Co2GeZr (Fm-3m, cubic); r2SCAN; incompressibility: 179 GPa
As5Cs2Mg8Sb (P4/mmm, tetragonal); r2SCAN; rigidity modulus: 18 GPa; elastic modulus (E): 45 GPa
F7O11Rb6SbTe5 (P-1, triclinic); derived from HSE06, and from the study of self-trapping (r2SCAN+rVV10, with the carrier's self-interaction removed), with any spin-orbit correction; theoretical band gap (including any spin-orbit correction) minus the self-trapped hole level depth: 1.54 eV
Y4TeS5 (C2); HSE06; theoretical E_g^dir: 2.86 eV; bandgap calculated with spin–orbit coupling (SOC): 2.57 eV